Computed values

compound  case  method  remark  result
gaseous ethylmethylamine (HNEtMe)  N atom (bonded to H and 2 C), isolated molecule  HSE06 ΔSCF on r²SCAN+rVV10 geometries  -  core-level N 1s binding energy (from the vacuum level, calibrated to one measured line) 404.65 eV; core-level N 1s binding-energy shift (relative to N bonded to 3 H in gaseous NH3) -0.87 eV
formation of MoNCl2* and H* from Mo(NH)Cl2* on the Mo/N-terminated β-Mo2N(001) slab  -  rev-vdW-DF2  this method puts whole depositions too far uphill  reaction energy (each species adsorbed separately) -0.12 eV